When KAuTe2 (P4/mbm) is calculated with HSEsol, the calculated minimum vertical gap between the valence and conduction bands is 1.59 eV, the calculated band gap including spin-orbit coupling is 1.02 eV, the density is 6.19 g/cc and the energy relative to the most stable decomposition products is -5 meV per atom.